r2SCAN+rVV10 predicts that the reaction O-Hf(NEtMe)3* + HCOOH → O-Hf(NEtMe)2(O2CH)* + HNEtMe (co-reactant's ligand exchange; following O-H* + Hf(NEtMe)4 → O-Hf(NEtMe)3* + HNEtMe; the grafted Hf is bonded to one O and one OH of the surface) on α-cristobalite SiO2(101) surface with a single-silanol density of 4.9 nm⁻² (lateral cell area of 1.63 nm²) (remark: this method missed its lab check on barriers; a higher saddle may lie on the way; a lower path may exist; other bonds change too; the saddle may be that of another motion) has a reverse activation barrier measured from the adsorbed final state of 1.47 eV. RPBE ΔSCF on r2SCAN+rVV10 geometries gives an F atom (bonded to S; one of 2 alike) of intact adsorbed SF4 on pristine rhodium (111) substrate (adsorbed at a surface density of 1.01 × 10¹⁴ per cm²) (remark: not checked against measurements) a ΔE_B(F 1s) vs. SF4(g) (F bound to S, 1.56 Å from its heavy neighbor) after adding the work function Φ of the adsorbate-free surface of -5.13 eV. r2SCAN+rVV10 predicts that the reaction [C2H2N3]* + Ru(tmm)(CO)3 → [C2H2N3]Ru(tmm)(CO)2* + CO (Ru(tmm)(CO)3 = tricarbonyl(trimethylenemethane)ruthenium) at a full inhibitor layer of 1,2,4-triazole (bound by triazole → C2H2N3* + ½ H2; 5.6 per nm²), less one molecule per cell, on TiN(100) (clean surface) (slab cell with a surface area of 1.78 nm²) (remark: its electronic state is in doubt) has a transition-state Bader charge of the reacting N atom of -1.26 e, a transition-state Bader charge of the reacting Ru atom of 0.97 e and a transition-state Bader charge of the reacting C atom of 1.11 e. RPBE on rescaled r2SCAN geometries predicts that cleavage on the (100) plane of TiC in Fm-3m (cut between atomic planes 2.16 Å apart, with Ti and C outermost on both sides) (remark: not checked against measurements) has a relaxed W_sep (1×1 cell, total for the two surfaces) of 2.84 J m-2, an unrelaxed cleavage energy (total for both faces) of 3.13 J m-2 and a rigid-block cohesive strength estimated at the separation of maximum traction in r2SCAN of 28.0 GPa.